Simulation summary

Co substituting for Si at the (112)[1$\bar{1}$0] Σ3 symmetric tilt grain boundary in fluorite-type CoSi$_2$, most stable position, 1 antisite/1.04 nm²; r²SCAN; shortest Co-Si distance from the antisite atom: 2.32 Å; shortest Co-Co distance from the antisite atom: 2.39 Å; Bader charge of the Co antisite atom: 0.09 e; Hirshfeld magnetic moment of the Co antisite atom: 1.51 μB; Voronoi volume of the Co antisite atom: 12.9 Å³